h-BN in P6₃/mmc, hexagonal, carbon dopant on a nitrogen site next to a carbon dopant on a boron site, at the measured lattice, charge +1, spin 1/2, about C2v symmetry, nucleus: B with 3 N at 1.43 to 1.51 Å, 2.85 Å from the atom with the most spin, mean of 2 alike by r²SCAN on HSE06 geometries => quadrupole coupling eQVzz/h of ¹¹B 3.60 MHz, net spin on the atom (in its Voronoi cell) 0.003 electrons
amorphous In-Ga-Zn oxide (In:Ga:Zn = 2:1:3), O atom (bonded to 1 In, 1 Ga and 2 Zn; 3.43 Å from the defect) at an O vacancy (charge 0; the missing O was bonded to 2 In and 1 Zn; nearest metals In at 1.7 Å, In at 2.2 Å, Zn at 2.4 Å, In at 3.0 Å and In at 3.1 Å) by LAK on r²SCAN geometries (remark: such values missed their lab check; a learned potential made the glass) => quadrupole coupling C_Q of ¹⁷O 1.71 MHz
β-N₄Si₃ in P6₃/m, hexagonal, hydrogen interstitial next to a germanium dopant on a silicon site, net magnetization 1 μB (q = -2), 0 μB (q = -3), metastable geometry for q = -3 by DD-r²SCAN (remark: it has rearranged away from the named sites; one charge is never the lowest (negative U); the pair isn't bound at some charges) => mass-weighted displacement ΔQ between the charge states (-2/-3) 2.13 amu^½ Å, largest displacement of an atom between the charge states (-2/-3) 0.20 Å
the reaction PH2* → PH* + H* on Cu(111) by rev-vdW-DF2 (remark: this method missed its lab check) => activation barrier from the adsorbed reactant 0.54 eV